Computed values

compound, symmetry, case, functional, result
Al4GaN8Sc3, "Cm, #8", "substitutional strontium impurity at the scandium site (site 1 of 3), 1 of 6 replaced", vdW-DF-cx, net spin moment of the cell 0.997 μB; largest spin moment on one atom 0.345 μB
(100)-oriented Al2As3Ga surface, "Pmn21, #31", film thickness 6.0 Å, HSE, mean distance to the nearest neighbour 2.442 Å; distance between the film's outermost nuclei 4.482 Å; shortest distance between two atoms 2.424 Å